Simulation summary

Within r2SCAN meta-GGA, CdSiN₂ (space group I-42d) is found to have a rms displacement at 298 K (Cd, c) of 0.085 Å, a rms displacement at 298 K (Cd, perpendicular to c) of 0.070 Å, a rms displacement at 298 K (Si, c) of 0.056 Å, a rms displacement at 298 K (Si, perpendicular to c) of 0.054 Å, a rms displacement at 298 K (N, c) of 0.069 Å and a rms displacement at 298 K (N, perpendicular to c) of 0.063 Å. Within r²SCAN + SOC, electrons in pyroxene ZnCaGe₂O₆ is found to have a Seebeck coefficient at 600 K (doping 1e+18 per cm³) of -452 μV/K, a Seebeck coefficient at 600 K (doping 1e+19 per cm³) of -258 μV/K and a Seebeck coefficient at 600 K (doping 1e+20 per cm³) of -96 μV/K. BaMg₂V₂O₈ (barium magnesium vanadium oxide) (space group I4₁/acd) was studied in r2SCAN meta-GGA, where its highest polar longitudinal frequency equals 927 cm-1. Within r2SCAN meta-GGA, CrLa₆Ge₂S₁₄ (space group P1) is found to have a volume of 23.7 Å³/atom.